Computed values

| Crystal | Case | Functional | Remark | Result |
|---|---|---|---|---|
| amorphous indium gallium zinc oxide with an atomic ratio of In:Ga:Zn = 1:1:2 | Zn atom (bonded to 4 O; 2.59 Å from the defect) at interstitial H (charge +1; as a hydroxyl; nearest metals Zn at 2.4 Å, Zn at 2.6 Å, Zn at 2.8 Å, Ga at 2.9 Å and In at 3.0 Å) | LAK on r²SCAN geometries | such values missed their lab check; a learned potential made the glass; includes a lasting rearrangement of the glass | QCC C_Q for Zn-67 18.4 MHz |
| amorphous In-Ga-Zn oxide (In:Ga:Zn = 2:1:3) | Zn atom (bonded to 4 O; 3.21 Å from the defect) at an O vacancy holding one H (charge -1; as H on metal; the missing O was bonded to 2 In, 1 Ga and 1 Zn; nearest metals In at 1.8 Å, In at 2.2 Å, Ga at 2.4 Å, Zn at 2.8 Å and Zn at 3.4 Å) | r2SCAN | such values missed their lab check; a learned potential made the glass; it may ionize in a larger cell; metals trap two of the electrons, and in HSE06 such forms are almost never as stable as charge +1; includes a lasting rearrangement of the glass | QCC C_Q for Zn-67 24.6 MHz; quadrupolar asymmetry 0.72 |
| amorphous Ga-Zn oxide (Ga:Zn = 1:5) | Zn atom (bonded to 5 O at 1.91 to 2.27 Å), defect-free, quenched sample 5 | LAK on r²SCAN geometries | such values missed their lab check; a learned potential made the glass | QCC C_Q for Zn-67 -27.9 MHz |
| amorphous indium zinc oxide with an atomic In:Zn ratio of 1:5 | Zn atom (bonded to 4 O at 1.96 to 2.04 Å) (the higher in coupling of 2 such), sample 3, generated by quenching, no defect introduced | r²SCAN with semicore states | such values missed their lab check; a learned potential made the glass | QCC C_Q for Zn-67 18.4 MHz |
| amorphous indium gallium zinc oxide with an atomic ratio of In:Ga:Zn = 2:1:2 | Zn atom (neighbours O at 1.90, 2.01 and 2.03 Å; H at 1.57 Å; nearest metal Zn at 2.79 Å; 1.57 Å from the defect) at an O vacancy with one H 3.2 Å away (charge -1; as H on metal; the missing O was bonded to 1 In, 1 Ga and 2 Zn; the metals nearest to the vacant site are Ga at 1.5 Å, In at 1.9 Å, Zn at 2.2 Å, In at 3.0 Å and In at 3.6 Å) | LAK on r²SCAN geometries | such values missed their lab check; a learned potential made the glass; metals trap two of the electrons, and in HSE06 such forms are almost never as stable as charge +1 | QCC C_Q for Zn-67 30.0 MHz; quadrupolar asymmetry 0.14 |
| InGaZnO4 in the amorphous state | Zn atom (bonded to 4 O; 3.65 Å from the defect) at an O vacancy with one H 2.1 Å away (charge -1; as H on metal; the missing O was bonded to 1 Ga and 2 Zn; the metals nearest to the vacant site are Zn at 1.4 Å, Ga at 1.6 Å, Zn at 2.8 Å, Zn at 3.4 Å and Zn at 3.6 Å) | LAK on r²SCAN geometries | such values missed their lab check; a learned potential made the glass; metals trap two of the electrons, and in HSE06 such forms are almost never as stable as charge +1 | QCC C_Q for Zn-67 -34.6 MHz |
| amorphous gallium zinc oxide with an atomic Ga:Zn ratio of 1:2 | Zn atom (bonded to 3 O and 1 H; to 4 O without the defect; 1.71 Å from the defect) at an O vacancy holding one H (charge +1; as H on metal; the missing O was bonded to 4 Zn; nearest metals Zn at 1.7 Å, Zn at 1.9 Å, Zn at 2.1 Å, Zn at 2.4 Å and Zn at 3.4 Å) | HSE06 on r²SCAN geometries | such values missed their lab check; a learned potential made the glass | QCC C_Q for Zn-67 18.9 MHz |
| amorphous indium gallium zinc oxide with an atomic ratio of In:Ga:Zn = 5:1:6 | Zn atom (bonded to 4 O; 3.32 Å from the defect) at an O vacancy (charge 0; the missing O was bonded to 1 In, 1 Ga and 2 Zn; nearest metals Ga at 1.4 Å, Zn at 1.6 Å, Zn at 1.7 Å, In at 2.7 Å and Zn at 3.3 Å) | r2SCAN | such values missed their lab check; a learned potential made the glass; the sign means little, as η is near 1 | QCC C_Q for Zn-67 17.2 MHz; quadrupolar asymmetry 0.90 |
| amorphous indium gallium zinc oxide with an atomic ratio of In:Ga:Zn = 1:1:4 | Zn atom (bonded to 4 O at 1.92 to 2.05 Å) (the higher in coupling of 2 such), sample 5, generated by quenching, no defect introduced | r²SCAN with semicore states | such values missed their lab check; a learned potential made the glass | QCC C_Q for Zn-67 14.6 MHz |
| amorphous In-Ga-Zn oxide (In:Ga:Zn = 1:3:2) | Zn atom (bonded to 4 O; 3.46 Å from the defect) at an O vacancy with one H 3.9 Å away (charge -1; as H on metal; the missing O was bonded to 2 Ga and 1 Zn; the metals nearest to the vacant site are Zn at 1.2 Å, Ga at 1.8 Å, Ga at 2.2 Å, Zn at 3.1 Å and Zn at 3.6 Å) | HSE06 on r²SCAN geometries | such values missed their lab check; a learned potential made the glass; metals trap two of the electrons, and in HSE06 such forms are almost never as stable as charge +1; includes a lasting rearrangement of the glass | QCC C_Q for Zn-67 -20.2 MHz |
| amorphous Ga-Zn oxide (Ga:Zn = 2:1) | Zn atom (bonded to 4 O; 3.32 Å from the defect) at interstitial H (charge +1; as a hydroxyl; nearest metals Ga at 2.3 Å, Zn at 2.6 Å, Zn at 2.6 Å, Ga at 3.0 Å and Zn at 3.3 Å) | HSE06 on r²SCAN geometries | such values missed their lab check; a learned potential made the glass; the sign means little, as η is near 1 | QCC C_Q for Zn-67 10.7 MHz |
| amorphous Ga-Zn oxide (Ga:Zn = 1:1) | Zn atom (bonded to 4 O at 1.90 to 2.18 Å), defect-free, quenched sample 4 | r²SCAN with semicore states | such values missed their lab check; a learned potential made the glass | QCC C_Q for Zn-67 -34.5 MHz |